Calculations on a surface Mo atom (bonded to 10 Mo, and to Ti and I of the adsorbate; level with the adsorbate-free surface's top heavy atom; one of 2 alike) beside intact adsorbed TiI4 on Mo(110) (clean surface) (coverage 0.89 per nm²) with PBEsol ΔSCF on r2SCAN+rVV10 geometries (remark: its lab check passed, but had no case like this; partly dissociated, with a bond stretched by over 18%; at best metastable, as a reacted form is lower) yield a Mo 3d5/2 binding energy (referenced to the Fermi level, calibrated to one measured line) of 227.50 eV and a Mo 3d5/2 chemical shift referenced to the substrate's own Mo 3d5/2 line of -0.39 eV.
Calculations on a Mo atom (in F5Mo; bonded to 5 F, and to O of the surface) of reacted MoF6 (split into F5Mo (on O and Sn) and F (on Sn)) on bare rutile SnO2(110) (coverage 0.78 per nm²) with HSE06 ΔSCF on r2SCAN+rVV10 geometries (remark: its lab check passed, but had no case like this; its calibration, in a metal, may not carry over; other products may be lower; less sure, as electrons probably drifted into a level that the hole pulls down; functionals disagree widely; less sure for a transition metal in a compound) yield a Mo 3d5/2 core ionization energy (relative to the vacuum level of the surface with no adsorbate, calibrated using one experimental peak) of 241.90 eV.
Calculations on a Mo atom (in ClMoO2; bonded to 2 O and Cl, and to S of the surface) of the adsorbed product of the step S-H* + MoO2Cl2 → S-MoO2Cl* + HCl on Ge(100)-(2×1), with one SH and one H on each dimer, and every SH on the same side of the row (coverage 0.78 per nm²) with HSE06 ΔSCF on r2SCAN+rVV10 geometries (remark: its lab check passed, but had no case like this; its calibration, in a metal, may not carry over; the product may have lower forms; less sure, as electrons probably drifted into a level that the hole pulls down; functionals disagree widely; less sure for a transition metal in a compound) yield a Mo 3d5/2 core ionization energy (relative to the vacuum level of the surface with no adsorbate, calibrated using one experimental peak) of 236.72 eV.
Calculations on a Mo atom (bonded to 2 O and 2 Cl) of intact adsorbed MoO2Cl2 on bare Si(100), with buckled dimers (p(2×2)) (coverage 0.85 per nm²) with PBEsol ΔSCF on r2SCAN+rVV10 geometries (remark: its lab check passed, but had no case like this; its calibration, in a metal, may not carry over; at best metastable, as a reacted form is lower; less sure, as electrons probably drifted into a level that the hole pulls down; about the mean of a spin-split line; less sure for a transition metal in a compound) yield a Mo 3d5/2 core ionization energy (relative to the vacuum level of the surface with no adsorbate, calibrated using one experimental peak) of 234.75 eV.